Computed values

[r2SCAN] tetragonal Cu8 In1 (#139), (1 0 0) face, 7.8 Å thick film: mean distance to the nearest neighbour = 2.451 Å, distance between the film's outermost nuclei = 6.272 Å, shortest distance between two atoms = 2.367 Å
[r2SCAN] La3GaO (P4/mmm), (110) surface, 5.3 Å film: mean distance to the nearest neighbour = 2.601 Å, distance between the film's outermost nuclei = 2.865 Å, shortest distance between two atoms = 2.404 Å